Calculated properties

| Formula | Symmetry | System | Functional | Remark | Result |
|---|---|---|---|---|---|
| PbTiO4 | #65 | - | DFT-LDA | - | density 7.428 g cm⁻³; avg. NN distance rNN 1.980 Å; cell length a 6.739 Å; length of lattice vector b 6.762 Å; cell parameter along the c axis 3.130 Å; average of the 6 shortest interatomic distances from the Ti site 1.962 Å |
| GaAl2Sb3 | #156 | - | r2SCAN meta-GGA | - | V/N 29.3 Å^3/atom |
| ZrTiSi2 | #47 | - | PET-OMat-S (machine-learned potential) | - | V/N 16.5 Å^3/atom |
| NbOs2Al | #225 | - | DFT-LDA | without LO-TO splitting | highest optical phonon frequency at Γ 309 1/cm |
| IrCu | #2 | - | DFT (PBEsol) | - | formation enthalpy 0.48 eV per atom |
| TiSiO4 (titanium orthosilicate) | #65 | - | DFT-LDA | - | me* 0.81 m_0 |
| Sn2VSe6 | - | sheet | DFT (PBE) | - | avg. NN distance rNN 2.605 Å; thickness d from the bottommost to the topmost atom 3.293 Å; cell length a 3.666 Å; length of lattice vector b 20.02 Å; average of the 6 shortest interatomic distances from the Sn site 2.735 Å |
| AgAu2N | #123 | under biaxial strain of +0.5% in the (001) plane | DFT (PBEsol) | without LO-TO splitting | highest optical phonon frequency at Γ 493 1/cm |